Zr15VO32 (space group P1) | r2SCAN+U (remark: the magnetic order is undecided) | largest site-resolved magnetic moment 0.77 μ_B | saturation magnetization 0.02 T | magnetic energy difference ΔE = E_other − EFM (lowest-energy other order) 0.0 meV per magnetic atom
Al3ScN4 (space group No. 38) | Boltzmann equation in r2SCAN | off-diagonal share of the lattice thermal conductivity at 300 K from r2SCAN Boltzmann transport 0.00 % | r2SCAN Boltzmann-transport lattice thermal conductivity anisotropy (highest/lowest direction) at 300 K 1.67 | κ_lat along the lowest-conductivity axis (T = 300 K, BTE, r²SCAN) 70.24 W/mK | average frequency-normalised phonon broadening at 300 K at the r2SCAN level 0.3 % | r2SCAN direction-averaged lattice thermal conductivity κL at 300 K 86.54 W/mK
Rh4ZnSi2 (space group P4/mmm), (113) surface | DFT-r2SCAN | E_vac − EF 4.65 eV
CaAl4O7 (space group C2/c), temperature: 300 | Boltzmann equation in PET-MAD, on a structure that the potential relaxed and DFT didn't | off-diagonal share of the lattice thermal conductivity at 300 K in an MLIP-based BTE calculation 7.88 % | 4-phonon scattering normalised by total scattering for heat-transporting modes at 300 K (phonon Boltzmann equation, MLFF) 5.6 % | phonon mean-free-path at a normalised accumulated thermal conductivity of 0.5 at 300 K (Peierls–Boltzmann equation, ML interatomic potential) 24.5 nm | lattice contribution to the a-axis thermal conductivity at 300 K (MLFF + BTE) 8.32 W/mK | κL along b at 300 K (BTE, MLIP) 5.93 W/mK | lattice thermal conductivity κL in the c direction at 300 K from the phonon BTE with a machine learning interatomic potential 10.50 W/mK
InAuYb (space group No. 189) | DFT-r2SCAN | magnetic moment 0.00 Bohr magnetons per atom
Ge4SbTe5 (space group No. 71) | r2SCAN+rVV10, for the best-conducting or the mean polarisation (remark: above a zero of ε1 at 0.79 eV that is too damped to count) | ħω_p of the lowest plasmon (most conductive polarisation or polarisation average) 5.73 eV
KYSe2O6 (space group No. 62) | Boltzmann equation in r2SCAN | off-diagonal share of the lattice thermal conductivity at 300 K from r2SCAN Boltzmann transport 38.35 % | r2SCAN Boltzmann-transport lattice thermal conductivity anisotropy (highest/lowest direction) at 300 K 2.21 | lowest directional κL at 300 K (r2SCAN) 0.75 W/mK | mean relative phonon linewidth at 300 K (BTE, r2SCAN) 5.45 % | lattice thermal conductivity (κxx + κyy + κzz)/3 at 300 K (r2SCAN, BTE) 1.09 W/mK
Nd3PS3 (space group No. 161), ISPIN = 1 | DFT-r2SCAN | heat of formation -2.21 eV atom⁻¹
Bi2La3Se (space group No. 164) | DFT-r2SCAN | G 32 GPa | E 81 GPa
Ba2CoGe2O7 (space group P-421m) | r2SCAN+U+rVV10 | ρ 5.07 g/cm3 | E_hull (compound itself excluded from the hull) -16 meV per atom
spinel MnLu2Se4 | DFT-r2SCAN | energy lowering from the most stable collinear to a spiral spin structure 0.1 meV per magnetic atom
Co2V2O7 (space group P21/c) | DFT-r2SCAN | magnetic moment 0.00 Bohr magnetons per atom
AlIn3Cl6 (space group No. 36) | r2SCAN+rVV10 | heat of formation -1.33 eV atom⁻¹
In2CuLiTe4 (space group No. 82) | phonons at Γ and the response to a field (r2SCAN) | low-frequency dielectric constant used as input to AMSET 11.2 | effective polar phonon energy 20 meV
ZnNa4P2 (space group No. 166) | r2SCAN+rVV10 | heat of formation -0.49 eV atom⁻¹
SnBaK2Te4 (space group No. 121) | DFT-r2SCAN | ρ 4.59 g/cm3 | E_hull (compound itself excluded from the hull) 5 meV per atom | cohesive energy 3.17 eV atom⁻¹; vs measured: SnBaK2Te4 (cubic): density = 4.745 g/cm³ (single crystal, calculated from X-ray cell)
ZnCu2GeTe2S2 (space group No. 31) | r2SCAN+rVV10 | magnetic moment 0.00 Bohr magnetons per atom
CrP2O7 (space group P21) | r2SCAN, with HSE06's ε∞ | εs 10.3
Ag2InGaS4 (space group I-4) | r2SCAN+rVV10 | max. principal κL (300 K, BTE, r2SCAN) 0.72 W/mK
Y2Si3 (space group No. 44) | G₀W₀@r2SCAN | G0W0 quasiparticle lifetime of electrons 2 eV above the Fermi level 7.5 fs | electron λ_inel (2 eV, G₀W₀) 4.0 nm | electron λ_inel (5 eV, G₀W₀) 0.8 nm | τh at 2 eV (G₀W₀) 6.0 fs | G0W0 hole inelastic mean free path at 2 eV 2.4 nm
RhBa3O5 (space group No. 71) | Meep, on r2SCAN | wire-grid polarizer extinction ratio at 193 nm 16.5 dB | wire-grid polarizer transmittance at 193 nm 37 %
SrC2O2N2 (space group No. 161) | DFT-r2SCAN | ρ 3.32 g/cm3 | E_hull (compound itself excluded from the hull) -4 meV per atom | cohesive energy 5.98 eV atom⁻¹
Ta2Cr2O11 (space group No. 166) | HSE06 with independent particles, at long wavelengths | HSE06 independent-particle birefringence in the long-wavelength limit 0.022 | HSE06 independent-particle refractive index in the long-wavelength limit 2.11
AlInPd2(100) slab (space group No. 225) | DFT-r2SCAN | E_vac − EF 4.59 eV
ZnO (space group No. 216) | DFT-r2SCAN | magnetic moment 0.00 Bohr magnetons per atom; vs measured: ZnO (P63mc): saturation moment per atom = 0.0045 μB (298 K, defect-induced magnetism, 480 nm thick film, maximum versus thickness; bulk is diamagnetic, SQUID magnetometry)
Ba2SiTe4 (space group No. 11) | r2SCAN+rVV10 | G 12 GPa | E 31 GPa
BaZnCO3F2 (space group No. 176) | DFT-r2SCAN | G 35 GPa | E 90 GPa
Ti6ON2 (space group No. 136) | DFT-r2SCAN | ρ 4.99 g/cm3 | E_hull (compound itself excluded from the hull) 11 meV per atom | cohesive energy 6.13 eV atom⁻¹ | electronic DOS g(EF) 0.41 per eV per atom
BiIn2As (space group No. 122) | r2SCAN+rVV10 | cell volume per atom 32.6 Å^3/atom
Ni6AlSi (space group P4/mmm) | DFT-r2SCAN | intermediate-to-maximum principal plasma frequency ratio 1 | total solar absorptance of a smooth, flat surface 33 % | luminous transmittance in daylight (10 nm film) 18 % | −Re(ε)/Im(ε) at a wavelength of 633 nm 0.46 | optical reflectance for 633 nm light 68 % | polarization contrast in reflectance at 633 nm 0 points
CuPt-ordered AlGaAs2 (space group No. 160) | r2SCAN with the gap of HSE06, with independent particles | maximum refractive index over all polarization directions at a wavelength of 1550 nm 3.08
SnZrS3 (space group No. 62) | DD-r2SCANH with spin-orbit coupling | difference between the lowest direct and fundamental band gaps (E_dir − Eg) in DD-r2SCANH 0.00 eV